Computed values

In2GeS (I-42d) was studied in HSE06 with spin-orbit coupling where it matters, over all directions, where its mean electron mass equals 0.05 electron masses.